Calculated properties

Within HSE06-D3(BJ)//r²SCAN+rVV10, the reaction F* + Hf(MeCp)2Me(OMe) → Me* + Hf(MeCp)2F(OMe) (Hf(MeCp)2Me(OMe) = methoxo(methyl)bis(methylcyclopentadienyl)hafnium) on amorphous HfO2 with 6.7 F per nm² (1.19 nm² cell) (remark: r2SCAN+rVV10 missed its lab check on barriers; a lower path may exist; one patch of a glass that a learned potential made; the slab has a lower form) is found to have an ETS − EIS, with the adsorbed state as initial state (IS) of 1.81 eV and an ETS relative to the separated reactants of -0.39 eV.
Within RPBE//r²SCAN+rVV10, the reaction C4H9S* → C4H8 + SH* at a full inhibitor layer of butanethiol (bound by BuSH → C4H9S* + ½ H2; 5.4 per nm²) on bare platinum(111) (1.67 nm² surface unit cell) (remark: r2SCAN+rVV10 missed its lab check on layers' densities and losses; a higher saddle may lie on the way; the reference surface relaxed to a lower form) is found to have an activation energy of 1.69 eV.
The reaction C4H11O3Si* + H2 → Si(nBu)(OH)3 + H* at a full inhibitor layer of butyltrihydroxysilane (bound by Si(nBu)(OH)3 → SiC4H11O3* + ½ H2; 5.1 per nm²) on bare ruthenium(0001) (1.57 nm² surface unit cell) was studied in r²SCAN+rVV10 (remark: this method missed its lab check on layers' densities and losses), where its ETS − EIS, with the adsorbed state as initial state (IS) equals 0.66 eV and its ETS relative to the separated reactants equals 0.36 eV.
Within r²SCAN+rVV10, the reaction Ru(acac)3 → Ru(acac)2* + acac* (Ru(acac)3 = tris(acetylacetonato)ruthenium) on bare copper(111) (1.48 nm² surface unit cell) (remark: this method missed its lab check on barriers; a lower, reacted state exists; the saddle may be that of another motion) is found to have an ETS − EIS, with the adsorbed state as initial state (IS) of 0.40 eV.
The reaction C2H5O* → C2H4O + H* at a full inhibitor layer of ethanol (bound by EtOH → C2H5O* + ½ H2; 5.4 per nm²) on bare Co(0001) (1.47 nm² cell) was studied in r²SCAN+rVV10 (remark: this method missed its lab check on layers' densities and losses), where its activation energy equals 0.97 eV, its energy change of reaction, with the products still adsorbed equals 0.76 eV, its energy of reaction to the separated products equals 1.37 eV and its energy of desorption of the volatile product equals 0.61 eV.
Within rev-vdW-DF2//r²SCAN+rVV10, the reaction O-H* + Ru(acac)2(CO)2 → O-Ru(acac)(CO)2* + Hacac (Ru(acac)2(CO)2 = bis(acetylacetonato)dicarbonylruthenium) on amorphous Al2O3 with 7.2 OH per nm² (2.22 nm² cell) (remark: r2SCAN+rVV10 missed its lab check on barriers; one patch of a glass that a learned potential made; the slab has a lower form) is found to have an ETS − EIS, with the adsorbed state as initial state (IS) of 1.72 eV and an ETS relative to the separated reactants of 0.41 eV.
The reaction Ge-H* + Ru(EtCp)2 → Ge-Ru(EtCp)* + EtCpH (Ru(EtCp)2 = bis(ethylcyclopentadienyl)ruthenium) on Si0.5Ge0.5(100)-(2×1), with one H on each dimer atom (1.22 nm² cell) was studied in optB88-vdW//r²SCAN+rVV10 (remark: r2SCAN+rVV10 missed its lab check on barriers; one random arrangement of the alloy), where its ETS − EIS, with the adsorbed state as initial state (IS) equals 1.68 eV and its ETS relative to the separated reactants equals 0.83 eV.
Within optB88-vdW//r²SCAN+rVV10, the reaction Si-H* + HfCl4 → Si-HfCl3* + HCl on Si(100)-(2×1), with one NH2 and one H on each dimer, and every NH2 on the same side of the row (1.18 nm² cell) (remark: r2SCAN+rVV10 missed its lab check on barriers) is found to have an ETS − EIS, with the adsorbed state as initial state (IS) of 2.19 eV and an ETS relative to the separated reactants of 0.42 eV.
Within optB88-vdW//r²SCAN+rVV10, the reaction [C5H7O2]* + Mo(cht)(CO)3 → [C5H7O2]Mo(cht)(CO)2* + CO (Mo(cht)(CO)3 = tricarbonyl(cycloheptatriene)molybdenum) at a full inhibitor layer of acetylacetone (enol) (bound by Hacac → C5H7O2* + ½ H2; 3.4 per nm²) on pristine (100) surface of TiN (1.78 nm² surface unit cell) (remark: not checked against measurements; from a constrained structure, not a true saddle; its electronic state is in doubt) is found to have an ETS − EIS, with the adsorbed state as initial state (IS) of 5.35 eV.
The reaction Hf(MeCp)2Me(OMe) → Hf(MeCp)2(OMe)* + Me* (opening one of the surface's Si-N bonds; Hf(MeCp)2Me(OMe) = methoxo(methyl)bis(methylcyclopentadienyl)hafnium) on amorphous Si3N4 functionalized with fluorine at 4.3 atoms/nm² and NH at 4.3 groups/nm² (1.16 nm² surface unit cell) was studied in rev-vdW-DF2//r²SCAN+rVV10 (remark: r2SCAN+rVV10 missed its lab check on barriers; its edge-sharing tetrahedra may be unusually reactive; one patch of a glass that a learned potential made; the saddle may be that of another motion; the slab has a lower form), where its ETS − EIS, with the adsorbed state as initial state (IS) equals 1.20 eV and its ETS relative to the separated reactants equals 0.29 eV.
The reaction O-[C3H9Si]* + Cu(hfac)2 → O-Cu(hfac)* + [C3H9Si]hfac (Cu(hfac)2 = bis(hexafluoroacetylacetonato)copper) at a full inhibitor layer of (dimethylamino)trimethylsilane (bound by SiMe3(NMe2) + H* → SiC3H9* + C2H7N; 2.8 per nm²) on amorphous SiO2 surface bearing 4.1 OH groups per nm² (1.45 nm² surface unit cell) was studied in r²SCAN+rVV10 (remark: not checked against measurements; crowded by its periodic images; one patch of a glass that a learned potential made; the slab has a lower form), where its ETS − EIS, with the adsorbed state as initial state (IS) equals 2.59 eV.
Within optB88-vdW//r²SCAN+rVV10, the reaction [C4H9S]* + MoCl5 → Cl* + [C4H9S]MoCl4 at a full inhibitor layer of butanethiol (bound by BuSH + OH* → C4H9S* + H2O; 3.8 per nm²) on disordered RuO2 layer on Ru(0001), with 3.8 OH per nm² (a model of ruthenium's native oxide) (1.57 nm² surface unit cell) (remark: not checked against measurements; an unconfirmed saddle; its electronic state is in doubt; one patch of a glass that a learned potential made; the adsorbed precursor is ionized, so this holds only at about one per cell) is found to have an ETS − EIS, with the adsorbed state as initial state (IS) of 0.25 eV.
The reaction Hf(NMe2)4 → C8H23HfN4* + H* (by C-H scission; Hf(NMe2)4 = tetrakis(dimethylamido)hafnium) at a full inhibitor layer of butylphosphonic acid (bound by BuPO3H2 → PC4H10O3* + H*; 3.8 per nm²) on bare C54-TiSi2(001) (1.57 nm² cell) was studied in r²SCAN+rVV10 (remark: not checked against measurements; an unconfirmed saddle; the slab has a lower form), where its ETS − EIS, with the adsorbed state as initial state (IS) equals 1.47 eV.
Within optB88-vdW//r²SCAN+rVV10, the reaction Hf(NMe2)4 → Hf(NMe2)3* + NMe2* (Hf(NMe2)4 = tetrakis(dimethylamido)hafnium) at a full inhibitor layer of (3-aminopropyl)triethoxysilane (bound by APTES → SiC7H18NO2* + C2H5O*; 1.3 per nm²) on bare tungsten(110) (1.48 nm² surface unit cell) (remark: not checked against measurements; an unconfirmed saddle; its electronic state is in doubt; the reference layer relaxed to a lower form) is found to have an ETS − EIS, with the adsorbed state as initial state (IS) of 2.92 eV.
The reaction C6H17N2Si* → CH2* + C5H15N2Si* at a full inhibitor layer of bis(dimethylamino)dimethylsilane (bound by SiMe2(NMe2)2 → SiC6H17N2* + ½ H2; 2.0 per nm²) on bare molybdenum(110) (1.54 nm² surface unit cell) was studied in RPBE//r²SCAN+rVV10 (remark: r2SCAN+rVV10 missed its lab check on layers' densities and losses), where its activation energy equals 0.25 eV.
The reaction MoF6 → MoF4* + F* + F* (in which further bonds part too) on bare Ta(110) (1.23 nm² cell) was studied in RPBE//r²SCAN+rVV10 (remark: r2SCAN+rVV10 missed its lab check on barriers; a higher saddle may lie on the way; a lower path may exist; from a constrained structure, not a true saddle; its electronic state is in doubt; other bonds change too; the adsorbed molecule has a nearly broken bond; the path was followed in a higher electronic state), where its ETS − EIS, with the adsorbed state as initial state (IS) equals 0.03 eV.